First-principles data

Compound  Symmetry  Functional  Transverse acoustic velocity vT in polycrystalline form [km s⁻¹]  θD from the mean sound velocity [K]
TiV₂CN₂  I4/mmm  PBEsol  5.826  928.7